Simulation summary

crystal & space group & theory & remark & result \\
\hline
Ni3Sn-type Sc$_{3}$In & - & DFT-r2SCAN & - & small-sphere absorption in water over the 400–700 nm range 20 μm²/μm³; small-sphere absorption in water over the 700–1350 nm range 5.2 μm²/μm³ \\
Y2ZnGa3 & P3m1 & DFT-r2SCAN & - & DOS at the Fermi level 0.47 per eV per atom \\
AgBiPtS$_{3}$ & No. 19 & DFT-HSE06 & - & calculated electronic band gap 1.49 eV \\
Pd3Ga & Cmcm & DFT-r2SCAN & - & interband part of Im ε(ω) at a photon energy of 3 eV 9.8; interband part of Im ε(ω) at a photon energy of 5 eV 5.5 \\
MnCrO$_{4}$ (manganese chromate) & No. 63 & r2SCAN+U & - & first-neighbor distance r(Cr–O) 1.62 angstrom; first-neighbor distance r(Mn–O) 2.08 angstrom \\
LiLaTiO4 & P4/nmm & DFT-r2SCAN & - & electron band mass 0.92 mₑ \\
Ac2HgF8 & C2/m & DFT-r2SCAN & - & V/N 14.6 Å^3/atom \\
Hf$_{2}$PS$_{2}$ & No. 166 & r2SCAN+rVV10 & - & unscreened Drude plasma energy 3.83 eV; unscreened plasma energy (minimum over polarisation directions) 1.07 eV; lowest plasmon energy 1.11 eV; interband absorption onset energy 0.93 eV; transparency window width above the plasmon energy 0.00 eV; total solar absorptance of an opaque surface 59 % \\
AgIn$_{4}$ & No. 87 & DFT-r2SCAN & - & Re ε$_{r}$ at 633 nm wavelength -39; imaginary part of the relative permittivity at 633 nm 18 \\
TaPt$_{5}$Zn$_{4}$ & No. 123 & DFT-r2SCAN & metallic, and in good metals electrons carry most of the heat & bulk-to-shear modulus ratio 2.56; longitudinal acoustic velocity 4.40 km s⁻¹; transverse sound velocity 2.23 km s⁻¹; mean sound velocity v$_{m}$ 2.50 km s⁻¹; T$_{D}$ 304 K; minimum phonon thermal conductivity 0.83 W/(m K) \\
FePt$_{4}$Ag & No. 123 & DFT-r2SCAN & - & per-atom electron population of the occupied Fe(3d) states 6.5; occupied Fe 3d band center relative to the Fermi level -3.56 eV; per-atom electron population of the occupied Pt(5d) states 9.0; occupied Pt 5d band center relative to the Fermi level -3.15 eV; per-atom electron population of the occupied Ag(4d) states 9.8; occupied Ag 4d band center relative to the Fermi level -4.37 eV \\
NaMn$_{2}$VF$_{8}$ & No. 65 & r2SCAN+U & - & electron density-of-states effective mass 28 mₑ; effective density of states in the conduction band at 300 K 3.7e+21 per cm³; energy of the next same-spin conduction band above the lowest conduction band 1.24 eV; hole DOS effective mass 34 mₑ; hole effective density of states (Nv) at 300 K 5e+21 per cm³; energy offset ΔE to the next same-spin valence band 0.00 eV \\